Calculated properties

## the aqueous cleavage of the Si-N bond of Si(OH)3-NHSiH3 (a cluster model of silicon nitride) by OH⁻, 2 further explicit waters, etchant at 1 mol/L, associative path
DLPNO-CCSD(T)/CBS//B3LYP-D4 plus ωB97M-V/SMD solvation results
remark: this method missed its lab check; in ωB97M-V/SMD it lies below a neighboring minimum, so is no barrier from that side
Gibbs energy of the third transition state relative to the separated reactants (Si-N breaks and H transfer, 25 °C): 30.0 kJ/mol

## amorphous indium-gallium oxide (2:1 In:Ga), O atom (bonded to 2 In and 1 Ga; 3.17 Å from the defect) at interstitial H (charge +1; as a hydroxyl; nearest metals In at 2.6 Å, In at 2.6 Å, In at 2.8 Å, Ga at 2.8 Å and Ga at 3.0 Å)
LAK on r²SCAN geometries results
remark: such values missed their lab check; a learned potential made the glass
quadrupole coupling C_Q of ¹⁷O: 4.97 MHz

## β-Si3N4(0001) with 6.0 NH2 and 6.0 NH per nm², band of the rock of NH2 bonded to Si (the highest in wavenumber of 3 such; one mode per cell) at the reacting site before the step N-H* + N-Hf(NH2)3* → (N)2Hf(NH2)2* + NH3 (earlier: HfCl4 binds at N-H and loses Cl as HCl, then NH3 replaces the grafted group's Cl with NH2, releasing HCl (three times)), 1.5 nm² cell
rev-vdW-DF2 results
remark: not checked against measurements
infrared intensity (per cell, field normal to the surface): 6.0 km/mol

## tantalum mononitride (TaN) (P-6m2), diffusion of interstitial gold
PBEsol on r²SCAN geometries results
remark: not checked against measurements
migration barrier (within the (001) plane): 2.70 eV
upper bound on the migration barrier (in all three dimensions): 4.64 eV
solution energy at the highest saddle (against bulk Au): 16.47 eV
energy of the true interstitial above the lowest form, where it takes a host atom's site: 1.81 eV
migration barrier as a true interstitial, never resting on a host atom's site: 1.98 eV

## Al–Sb bond cleavage in AlCl2(H2O)-SbH2 (a cluster model of AlSb) by HBr in aqueous solution, reactants plus 3 explicit H2O, preformed etchant complex conc. 1 M, direct non-adduct route
LC-ωPBE-D3(BJ)/SMD//B3LYP-D4 results
remark: this method missed its lab check; the change with temperature is unreliable; the metal has fewer neighbors than in many solids, so may react far more easily than its film; the metal may hold too few waters; ωB97M-V's barriers on metals are below measured ones
log10 of the Eyring rate per bond in s⁻¹ (80 °C, 1 mol/L of preassociated etchant): 5.7

## hydroxylated monoclinic HfO2(-111), with 2.3 terminal OH and 2.3 bridging OH per nm², C atom (bonded to O and Ru; one of 2 alike) of intact adsorbed RuCpEt(CO)2, coverage 0.76 per nm²
r²SCAN on r²SCAN+rVV10 geometries results
Bader charge of C (ground state): 0.97 e
Bader charge of C (with the core hole, counting its charge): 0.37 e
adsorbate's gain of Bader electrons with the core hole (which overstates the charge transfer): 0.10
range of the initial-state C 1s shifts over the like atoms (highest less lowest): 0.28 eV

## interfacial Mo in the Ir(111)/bcc-Ta(110) coincidence-lattice supercell, one solute atom per 0.77 nm², with Ta strained 0.8% and -1.3% to fit a 6:5 surface-cell match at 19.5° rotation
r2SCAN results
remark: this method missed its lab check; an idealized interface, with no sites tried inside the Ta; the conductor would break within itself first
Rice-Wang change in the work of separation per solute atom (negative if embrittling) (solute on the Ta fracture surface): 2.29 eV
change in the work of separation per area (solute on the Ta fracture surface): 0.48 J/m²

## fluorinated (-111)-oriented slab of monoclinic HfO<sub>2</sub> with 18.3 × 10¹⁴ fluorine atoms per cm², reaction Hf* + 4 F* + 3 CH3SH(g) → Hf vacancy + HfF(SCH3)3(g) + 3 HF(g) at a top Hf atom (originally bonded to 6 F; already out on the surface, 6.3 Å from its lattice site), rebuilt surface structure, A<sub>cell</sub> = 1.31 nm²
HSE06-D3(BJ)//r²SCAN+rVV10 results
remark: r2SCAN+rVV10 missed its lab check on which materials etch; the surface has many rebuilt forms, and lower ones may exist; the surface is metastable, as it has a lower form
overall reaction energy per atom removed: 4.93 eV

## 4H-SiC (P63mc), Sc on Si's site next to Ti on Si's site, 4H polytype, charge 0, spin 1/2, on the quasi-cubic site of Si and the quasi-cubic site of Si, about C1 symmetry, nucleus: Ti with 4 C at 1.93 to 2.02 Å, part of the defect, 5.13 Å from the atom with the most spin
PBEsol on HSE06 geometries results
remark: transition-metal guests' couplings missed their lab check
isotropic ⁴⁷Ti hyperfine coupling a: -0.48 MHz
axial ⁴⁷Ti hyperfine coupling b (A∥ = a + 2b): 0.04 MHz

## single H substituting for one O in amorphous In–La oxide of composition In:La = 5:1
HISS results
remark: a learned potential made the glass; not checked against measurements; leaves out levels buried in the valence band; some of its traps are shallow in r2SCAN, and may ionise in a larger cell
standard deviation over sites of the filled Kohn-Sham defect level (charge -1): 0.59 eV

## substitutionally Ga-doped w-CdS (P6_3mc), Ga on 6.25% of the Cd sites, 1.2×10²¹ cm⁻³, periodic impurity array (q = 0), undoped r2SCAN+rVV10 latt. params., w/o SOC
r2SCAN results
remark: the same calculation in HSE06 missed its lab check
rise of the absorption edge (undoped host with as many electrons in rigid bands): 1.576 eV
optical effective mass (undoped host with as many electrons in rigid bands): 0.508 m_e
unscreened plasma energy (undoped host with as many electrons in rigid bands): 1.84 eV

## hexagonal gallium(III) nitride, (Ge<sub>Ga</sub> + Fe<sub>Ga</sub>) complex, q = 0, S = 2, approximate C1 symmetry
HSE06 results
net spin on all the Fe atoms: 3.64 electrons
net spin on all the Ga atoms: 0.07 electrons
net spin on all the Ge atoms: 0.00 electrons
net spin on all the N atoms: 0.28 electrons

## molybdenum (Mo) (Im-3m), random substitution of molybdenum by tungsten, c = 12.0/100 per lattice site, no phonons, direction-averaged
LDA + Kubo-Greenwood on PBEsol geometries results
remark: the extrapolation to zero broadening is over 20% unsure; spin-orbit coupling, which is left out, would probably raise it
residual resistivity: 0.63 μΩ cm
residual resistivity per defect concentration: 0.052 μΩ cm per % of sites

## a 6-atom Fe cluster on α-cristobalite SiO2(101) with 2.4 OSiMe3 and 2.4 OH per nm²
r²SCAN+rVV10 results
remark: this method missed its lab check; reactions weren't searched for, so a lower one may exist
energy of a form that breaks surface bonds, relative to the lowest intact form: -2.78 eV

## reconstructed amorphous Al<sub>2</sub>O<sub>3</sub> with F, recoil ejection of AlF2 from the surface, single trajectory, E<sub>recoil</sub> = 22.45 eV, AlF<sub>2</sub> with its bridging ligands kicked collectively along the outward normal, 4 Al–O + 2 F–Al bonds to the surface, Al depth 2.99 Å below the top atom, cell area 1.11 nm², 0 K
r²SCAN molecular dynamics results
remark: a learned potential made the glass
greatest force pulling the AlF2 back: 6.72 eV/Å
rise of the AlF2 at the greatest force: 0.890 Å
angle of its flight from the normal (as the AlF2 comes clear): 27 degrees
kinetic energy of its lateral motion (as the AlF2 comes clear): 0.89 eV
kinetic energy of its rotation and vibration (as the AlF2 comes clear): 0.81 eV
kinetic energy of the slab (as the AlF2 comes clear): 2.47 eV

## pristine Ge(100) in the p(2×2) buckled-dimer reconstruction after an uptake of 1.6 F atoms nm⁻², recoil ejection of GeF from the surface, surface-normal impulse toward the vacuum on all of GeF, linked to the slab by 3 Ge–Ge bonds, its Ge located 1.68 Å below the uppermost atom, 1.28 nm² cell at 0 K
r2SCAN results
remark: Bader's method divides the host's own bonds unreliably
Bader charge of the kicked Ge (before the kick): 0.63 e
mean Bader charge of the Ge bonded to it (before the kick): 0.15 e